Computed values

hydroxylated α-Al2O3(0001) with a bridging OH density of 15.3 nm⁻², band of the Al-O stretch of OH bonded to two Al (mixed with the bend of OH bonded to two Al; 2 modes per cell) at the reacting site before the step O-H* + O-Hf(OH)3* → (O)2Hf(OH)2* + H2O (earlier: HfCl4 binds at O-H and loses Cl as HCl, then H2O replaces the grafted group's Cl with OH, releasing HCl (three times)), 1.4 nm² cell
functional: rev-vdW-DF2
remark: such values missed their lab check in r2SCAN+rVV10; less sure, as it couples to atoms that were held
intensity-weighted average harmonic wavenumber: 689 cm-1